First-principles data

PBE+U run on Cs2In2Cr2O7 [P-31m] finished: maximum spin magnetic moment on a single atom = 2.980 Bohr magnetons
optB86b-vdW run on Co1 S4 Sn2 Zn1 [P4/mmm, tetragonal] (remark: doubtful) finished: maximum spin magnetic moment on a single atom = 1.315 Bohr magnetons
DFT-PBEsol run on Cr4 Fe1 S8 Zn1 [F4̄3m, cubic] (remark: not the ground state) finished: maximum spin magnetic moment on a single atom = 3.051 Bohr magnetons
PBE+U run on Sr2CaCr2O6 [I4/mmm] finished: maximum spin magnetic moment on a single atom = 2.890 Bohr magnetons
PBE+U run on Al1 Fe1 O6 Y2 [Fm3̄m, cubic], at 20 GPa finished: maximum spin magnetic moment on a single atom = 4.362 Bohr magnetons
RPBE run on Hf1 Mn1 O6 Sr2 [P4/mmm, tetragonal], biaxially strained by +2.4% in the (001) plane (remark: not the ground state) finished: maximum spin magnetic moment on a single atom = 2.829 Bohr magnetons
PBE+U run on K4 Na2 Ni2 O5 [P4₂/mnm, tetragonal] finished: maximum spin magnetic moment on a single atom = 1.600 Bohr magnetons
DFT-HSE06 run on perovskite potassium trifluoronickelate, biaxially strained by -3% in the (001) plane finished: maximum spin magnetic moment on a single atom = 1.737 Bohr magnetons [experimental value: unstrained KNiF3 (cubic, Pm-3m): ordered moment 2.2 μB (for Ni, 4.2 K)]